DFT results

Q: What does optB88-vdW on rev-vdW-DF2 geometries give for an ordered monolayer of the phosphonic acid C10H6F17O3P (R-PO(OH)2 → RPO3H* + ½ H2, R = 1H,1H,2H,2H-perfluorodecyl) on bare (100) surface of TiN (3.2 × 10¹⁴ molecules/cm², 2 per cell) (remark: not checked against measurements; noisy by about 0.05 eV)?
A: The work function Φ of the uncoated substrate is 3.19 eV.

Q: What does optB88-vdW on rev-vdW-DF2 geometries give for an ordered monolayer of the sulfonic acid C10H5F17O3S (R-SO3H → RSO3* + ½ H2, R = 1H,1H,2H,2H-perfluorodecyl) on unmodified copper (111) (3.04 × 10¹⁴ molecules/cm², 1 per cell) (remark: not checked against measurements; noisy by about 0.05 eV)?
A: The work function Φ of the uncoated substrate is 5.06 eV.

Task: estimate the BEEF-vdW on rev-vdW-DF2 geometries result for an ordered monolayer of the carboxylic acid C12H24O3 (R-COOH → RCOO* + ½ H2, R = 11-hydroxyundecyl) on bare W(110) (3.54 molecules per nm², 1 per cell) (remark: not checked against measurements).
Answer: work function Φ of the uncoated substrate 5.06 eV

Q: What does r²SCAN+rVV10 on rev-vdW-DF2 geometries give for an ordered monolayer of the thiol C8H18S (R-SH → RS* + ½ H2, R = octyl) on unmodified gold (111) (5.49 × 10¹⁴ molecules/cm², 2 per cell) (remark: not checked against measurements; without the herringbone reconstruction)?
A: The work function Φ of the uncoated substrate is 5.28 eV.